## amorphous Si3N4 with 4.3 NH2 and 4.3 NH per nm², reaction [C2F3O2]* + Ru(EtCp)2 → EtCp* + [C2F3O2]Ru(EtCp) (Ru(EtCp)2 = bis(ethylcyclopentadienyl)ruthenium) at a full inhibitor layer of CF3COOH (bound by CF3COOH + NH2* → C2O2F3* + NH3; 3.4 per nm²), less one molecule per cell,, 1.16 nm² cell, gas at 10 Pa
transition-state theory on rev-vdW-DF2//r2SCAN+rVV10 results
remark: not checked against measurements; from a constrained structure, not a true saddle; its edge-sharing tetrahedra may be unusually reactive; one patch of a glass that a learned potential made; the slab has a lower form; with estimated vibrations
log10 of the rate constant of the reaction from the adsorbed state in s⁻¹ (250 °C): -34.0

## Hf$_{0.5}$Zr$_{0.5}$O$_{2}$:Mg (Pca2₁, 3.12% cation-site substitution, 1.56% of O sites vacant for charge balance), film orientation (111), biaxial strain 0%, one Zr$_{16}$Hf$_{15}$MgO$_{63}$ SQS, switching path: uniform, polar ↔ spacer layer swap
PBEsol results
remark: not checked against measurements
switching barrier: 55.3 meV per formula unit
energy of the reversed state relative to the start, with the dopants left in place: 18.7 meV per formula unit
spontaneous polarization (half the charge switched along c): 50.7 μC/cm²

## gas-phase reaction of a free electron with CH$_{3}$CF=CH$_{2}$ to produce the negative ion CH$_{3}$CCH$_{2}$⁻ and one F atom, parent molecule: 2-fluoropropene
B2GP-PLYP-D3(BJ)//ωB97X-D3(BJ) results
remark: not checked against measurements
thermochemical threshold energy at 0 K: 4.69 eV

## Se vacancy near the interface of amorphous HfO2 on monolayer WSe2, 1.6 Å deep in single-layer WSe$_{2}$ (interface 2), W-coordinated site, CN = 3
TASK results
remark: one site in one model; one charge is only metastable; the same calculation in HSE06 missed its lab check
transition level above valence band of monolayer WSe2 (-1/-2): 1.77 eV